First-principles data

1. gas-phase reaction HfCl4 + cyclo[NHSiH2NHSiH2] → Hf(NHSiH2NHSiH2Cl)Cl3, second reactant: a molecular model of a silazane ring of two Si; surface modeled: silicon nitride: ωB97M-V//ωB97X-D3(BJ) (remark: not checked against measurements; a structure keeps a stray imaginary mode) activation enthalpy at 298 K relative to the separated reactants on the singlet surface -23.0 kJ mol⁻¹
2. bare Mo(110), MoO2Cl2 adsorbed on a full inhibitor layer of C6H6 (bound by C6H6 → C6H5* + ½ H2; 2.6 per nm²), 1.54 nm² cell: r2SCAN+rVV10 (remark: it binds more strongly between the inhibitors) closest approach of the molecule's Mo to any inhibitor C atom 2.22 Å, nearest-neighbour distance from the molecule's O to surface Mo 1.88 Å, Mo height of the precursor above the pristine layer's top heavy atom 1.2 Å, total Bader charge of the adsorbed molecule -0.85 e
3. NH$_{2}$/NH-terminated amorphous Si$_{3}$N$_{4}$ (4.3 NH$_{2}$/nm², 4.3 NH/nm²), reaction N-H* + Hf(OtBu)4 → N-Hf(OtBu)3* + tBuOH (Hf(OtBu)4 = tetrakis(tert-butoxo)hafnium) at a full inhibitor layer of acetylacetone (enol) (bound by Hacac + NH2* → C5H7O2* + NH3; 3.4 per nm²), less one molecule per cell,, simulation cell cross-section 1.16 nm²: r2SCAN+rVV10 (remark: not checked against measurements; a higher saddle may lie on the way; crowded by its periodic images; its edge-sharing tetrahedra may be unusually reactive; one patch of a glass that a learned potential made; the slab has a lower form) activation barrier from the adsorbed state 4.02 eV
4. methylated amorphous SiO2 (a model of SiOCH), with 2.8 Si-CH3 and 1.4 OH per nm², reaction [C2H3O2]* + Ru(dmpd)2 → dmpd* + [C2H3O2]Ru(dmpd) (Ru(dmpd)2 = bis(2,4-dimethylpentadienyl)ruthenium) at a full inhibitor layer of acetic acid (bound by AcOH + OH* → C2H3O2* + H2O; 0.7 per nm²), 1.45 nm² cell: rev-vdW-DF2//r2SCAN+rVV10 (remark: not checked against measurements; one patch of a glass that a learned potential made; the slab may have a lower form) overall energy change of reaction from isolated reactants to isolated products 1.56 eV